Computed values

Task: estimate the HSE06 result for β-Ge3N4 [P63/m].
Answer: calculated least direct gap 3.70 eV and calculated band gap with spin-orbit coupling 3.70 eV

Q: What does HSE06+D3 give for wurtzite-derived Mg2SbN3 [Cmc21]?
A: The calculated least direct gap is 2.90 eV, the calculated band gap with spin-orbit coupling is 2.91 eV, the density is 4.52 g/cm³ and the energy above competing phases is 89 meV/atom.